Calculated properties

Calculations on alpha-cristobalite SiO2 (space group P41212) with rMS-RPBEl yield an electron effective mass of 0.56 m_0. Experimentally, SiO2 (amorphous) has an electron mass of 0.5 m_e (film, tunnelling effective mass, thermally grown thin oxide, Fowler-Nordheim tunnelling). With LAK, we obtain for Rb2GeBr2I2 (space group I4/mmm) an electron effective mass of 0.22 m_0. Calculations on Y2C3N6 (space group C2/m) ((001)-plane biaxial strain: +2.4%, cell clamped out of plane) with SCAN yield an electron effective mass of 0.80 m_0. Calculations on CH6N4O4 (space group P21/c) (under 8 GPa) with r2SCAN+D4 yield an electron effective mass of 3.05 m_0. With HSE06+D3, we obtain for ZrSnPtS6 (space group P3m1) ((0001) plane strained biaxially by -0.5%) an electron effective mass of 0.59 m_0. With DFT (PBEsol), we obtain for KZnAs (space group P63/mmc) an electron effective mass of 0.05 m_0. Calculations on Sc4Al3N7 (space group R3m) with DFT (PBEsol) (remark: doubtful: the gap is so narrow that the bands may be inverted) yield an electron effective mass of 0.34 m_0. Calculations on C4H6N2Te2Ge (space group Pmmn) with DFT-LDA yield an electron effective mass of 1.23 m_0. With sX-LDA, we obtain for Li2MgCdAs2 (space group P-4m2) an electron effective mass of 0.11 m_0. Calculations on Mg6GeO8 (space group Fm-3m) ((001) plane strained biaxially by +0.8%) with mTASK yield an electron effective mass of 0.43 m_0. With DFT (PBEsol), we obtain for antimony sesquioxide (space group P63mc) (under 8 GPa) an electron effective mass of 0.32 m_0. With r2SCAN meta-GGA, we obtain for Rb2PbTe2 (space group Ibam) (remark: doubtful) an electron effective mass of 0.93 m_0. With DFT-LDA, we obtain for potassium metatantalate (space group Pm-3m) ((110) plane strained biaxially by -2%) an electron effective mass of 0.37 m_0. In experiments on unstrained KTaO3 (perovskite, Pm-3m), the electron mass is 0.8 m_e (density-of-states, Seebeck coefficient). With r2SCAN meta-GGA, we obtain for Mg3Zn5S6Se2 (space group P3m1) (keeping the Cd3Zn5S6Se2 lattice) an electron effective mass of 0.22 m_0. Calculations on Tl2CdPbS4 (space group I-42m) with WC yield an electron effective mass of 0.41 m_0. With DFT (PBEsol), we obtain for AgCdF3 (space group Pm-3m) an electron effective mass of 0.42 m_0.